## Cd2MgZn3Te6 in P1
TASK results
directional harmonic mean hole mass ⟨1/mh*⟩⁻¹: 0.303 m_e

## LaLuCu2O2Te2 in P4mm
r2SCAN results
directional harmonic mean hole mass ⟨1/mh*⟩⁻¹: 0.425 m_e

## Sc2S2BrI in Pmm2
rVV10 results
directional harmonic mean hole mass ⟨1/mh*⟩⁻¹: 0.454 m_e
Voigt–Reuss–Hill shear modulus: 19.97 GPa
Hill-averaged Young's modulus: 48.47 GPa
VRH Poisson's ratio: 0.214

## YAgGe2S4 in P2/m
r²SCAN+rVV10+SOC results
directional harmonic mean hole mass ⟨1/mh*⟩⁻¹: 0.255 m_e

## ordered Zn0.25Cd0.75Te in R3m
r2SCAN results
directional harmonic mean hole mass ⟨1/mh*⟩⁻¹: 0.221 m_e

## Al4PAs2Sb in P-4m2
MS1 results
remark: doubtful
directional harmonic mean hole mass ⟨1/mh*⟩⁻¹: 0.301 m_e

## CsRbH2Br4 in I422
WC results
remark: doubtful
directional harmonic mean hole mass ⟨1/mh*⟩⁻¹: 1.157 m_e

## CaZnSi2N4 in I-4
r2SCAN results
remark: doubtful
directional harmonic mean hole mass ⟨1/mh*⟩⁻¹: 3.006 m_e

## PoTe3Cl4 in Cm
LDA results
remark: doubtful: it relaxed to a cell whose proportions differ from the given one's by over 8%
directional harmonic mean hole mass ⟨1/mh*⟩⁻¹: 0.484 m_e
Voigt–Reuss–Hill shear modulus: 14.57 GPa
Hill-averaged Young's modulus: 36.71 GPa
frequency of the highest optical mode at Γ in the computed cell: 265.2 1/cm
energy of mixing ΔE_mix (reference states: PoCl and TeCl, both in space group C2/m): 2.084 meV/atom
VRH Poisson's ratio: 0.260

## YSc2InN4 in I4/mmm
rSCAN results
remark: doubtful
directional harmonic mean hole mass ⟨1/mh*⟩⁻¹: 0.539 m_e

## AlGa3S2Te4 in P1
r2SCAN results
directional harmonic mean hole mass ⟨1/mh*⟩⁻¹: 0.487 m_e
frequency of the highest optical mode at Γ in the computed cell: 466.1 1/cm
energy of mixing ΔE_mix (reference states: Ga2STe2 and Al2STe2, both in space group Imm2): 1.667 meV/atom

## Y3Ag4InSe8 in C2/m
PBEsol results
directional harmonic mean hole mass ⟨1/mh*⟩⁻¹: 0.406 m_e